formula; symmetry; system; method; result; experimental value
trigonal Ca3P2; P-3m1; -; PET-MAD-S 1.6 (machine-learned potential); volume 26.5 Å³ per atom; -
monoclinic ordered W0.2Mo0.8S2; Cm; +1% biaxial strain in the (100) plane; PBE+D3(BJ); calculated VBM–CBM gap 0.81 eV; W0.2Mo0.8S2 (alloy): optical gap 1.82 eV (band-gap emission energy, mechanically exfoliated monolayer, photoluminescence)
EuBaHfTiO6; F-43m; -3% biaxial strain in the (001) plane, other dimensions held; r2SCAN; max. atomic spin moment m_s 6.508 μ_B; -
orthorhombic B3P2As; Imm2; -; rev-vdW-DF2; K_0 150 GPa; -